PBEsol run on C1 Na1 Np1 O5 (100) surface (space group Pmn21), 4.9-Å-thick slab finished: maximum site-projected spin moment = 1.446 μ_B
r²SCAN+D3(BJ) run on Cl6 Na2 Pd1 (space group R-3), isolated sheet, 2 monolayers finished: cleavage energy = 0.2 J m⁻²
r²SCAN+D3(BJ)-ATM run on Br2 S2 Zr1 (space group P-1) (remark: doubtful) finished: conduction-band effective mass = 2.67 mₑ
AM05 run on alpha-K3NiO2, Co_Ni center, 1-in-4 replacement finished: total magnetic moment per cell = 5 μ_B, maximum site-projected spin moment = 1.712 μ_B
HSE06 run on fluorite-type AuIn2 (311) surface, 9.9-Å-thick slab (remark: doubtful: it includes the strain energy of another functional's geometry) finished: E_surf = 0.8 J m⁻²
HISS run on ordered GaP0.5As0.5, (110)-cut slab, t ≈ 10 Å, outermost As atoms replaced with Sb finished: computed bandgap = 1.4 eV
WC run on Ge2 Ir1 Pt1 (010) surface (space group P21/m), 7.4-Å-thick slab (remark: doubtful: it includes the strain energy of another functional's geometry) finished: E_surf = 1.7 J m⁻²
HSE06 run on B2 RhAl (space group Pm-3m), Ru substituting for Al, 6.25% Ru (remark: doubtful) finished: total magnetic moment per cell = 2.703 μ_B, maximum site-projected spin moment = 1.551 μ_B
HISS run on Ga1 In3 P1 Sb3 (11-20) surface (space group R3m), 6.6-Å-thick slab finished: computed direct band gap = 1.203 eV
optPBE-vdW run on Ba1 O3 Sn2 (001) surface (space group Imma), 5.1-Å-thick slab finished: E_surf = 0.4 J m⁻²
r2SCAN run on Bi2 Mg1 O4 (010) surface (space group C2/m), 8.4-Å-thick slab finished: computed direct band gap = 2.659 eV
sX-LDA run on Ba3IrO6 (space group C2/m) finished: net magnetization = 0.3 Bohr magnetons per atom
PBEsol run on Al4 La3 O12 Sc1 (space group Im-3m) finished: formation energy from the elements = -3.3 eV/atom
PET-OMat-S (machine-learned potential) run on Ru2 Ta1 (space group I41/amd) finished: formation energy from the elements = -0.2 eV/atom
WC run on Ag1 W5 (space group Cmmm) (remark: doubtful: it includes the strain energy of another functional's geometry) finished: formation energy from the elements = 0.4 eV/atom
r2SCAN run on Ti2RuNi2Al5 (space group P4/mmm) finished: DOS within ~0.4 eV of EF = 0.569 states/eV per atom
r2SCAN run on Mg6ZnAl (space group P-6m2), Ge substituting for Al, 1 in 6 finished: ΔE_sub = -0.3 eV
PBEsol run on Al7 Ga6 Si1 Sr2 (space group P1), intermediate pair finished: DOS within ~0.4 eV of EF = 0.290 states/eV per atom, binding energy Eb of the defect pair (negative for attraction) = -0.074 eV
HISS run on F1 O1 Pu1 (space group P4/nmm) finished: maximum site-projected spin moment = 4.381 μ_B
r2SCAN run on Mo5 Nb3 (space group Im-3m), Zr_Nb center, 1-in-12 replacement finished: DOS within ~0.4 eV of EF = 0.575 states/eV per atom
HSE06 run on Ga1 N4 P1 Zn2 (space group I-4) finished: computed direct band gap = 4.413 eV, mh* (harmonic average over directions) = 0.991 mₑ
vdW-DF2 run on N2 Nb1 Zr1 (space group P63mc), Zr_Nb^× center, calculated in a cell of 32 atoms finished: DOS within ~0.4 eV of EF = 0.413 states/eV per atom
r2SCAN run on Ir1 Mo1 Re2 Ta4 (space group Pmmm) (remark: doubtful: the cell and its end members may not have kept one structure) finished: alloy formation enthalpy from the Pmmm parent compounds Ta4Mo3Ir and Ta4Re3Ir = -21.56 meV/atom
PBEsol run on In2 Se4 Sn1 Y1 (space group P2/m) finished: DOS within ~0.4 eV of EF = 0.332 states/eV per atom
HSE03 run on Ba1 O1 S1 Zn1 (space group P3m1), N_O center, 1-in-9 replacement finished: total magnetic moment per cell = 1 μ_B, maximum site-projected spin moment = 0.562 μ_B
rev-vdW-DF2 run on IrPt2S6 (space group C2/m), sheet, 2 layers finished: DOS within ~0.2 eV of EF = 0.462 states/eV per atom
PBEsol run on Co1 Ni3 Pt4 (space group C2/m), V_Ni^× center (next to 2 Co, 4 Ni and 6 Pt), 24-atom cell, chemical potentials of the pure elements finished: defect formation enthalpy ΔHf = 1.2 eV
r2SCAN run on Hf1 Mg1 Sn2 (10-10) surface (space group R-3m), 4.8-Å-thick slab finished: E_surf = 0.8 J m⁻²
optPBE-vdW run on Pd1 Ti2, (101)-cut slab, t ≈ 12 Å, outermost Ti atoms replaced with Hf finished: DOS within ~0.2 eV of EF = 0.892 states/eV per atom
PBEsol run on Sc3RhZn8 (space group Cm), neutral Sc vacancy (next to 1 Rh, 3 Sc and 12 Zn), 36-atom cell finished: DOS within ~0.4 eV of EF = 0.509 states/eV per atom
LDA run on β-Po (11-20) surface, 11.9-Å-thick slab (remark: doubtful) finished: E_surf = 0.5 J m⁻²
MS2 run on F2 Nb1 O8 V1 Zr2 (space group Cm) (remark: doubtful: it includes the strain energy of another functional's geometry) finished: alloy formation enthalpy from the C2/m parent compounds ZrVO4F and ZrNbO4F = 15.24 meV/atom